(0001)-oriented wurtzite-phase ZnO, surface-hydroxylated to 5.6 bridging OH groups/nm², surface Zn atom (bonded to 3 O, and to Cl of the adsorbate; 1.3 Å below the adsorbate-free surface's top heavy atom) beside reacted SiHCl3 (split into Cl2HSi (on O) and Cl (on Zn)), adsorbed at a surface density of 0.92 × 10¹⁴ per cm²; r2SCAN ΔSCF on r2SCAN+rVV10 geometries (remark: its lab check passed, but had no case like this; the slab has an unscreened polarization field; the slab's own field lowers the top's lines by roughly 0.2 eV against the substrate's; its calibration, in a metal, may not carry over; other products may be lower); Zn 2p3/2 BE (vs. E_vac of the adsorbate-free surface, one-point calibration to experiment): 1024.12 eV